Computed values

Zr2CrB2 in P4/mbm (spins ferromagnetic) was studied in PBE, where its magnetic moment equals 0.18 μB/atom.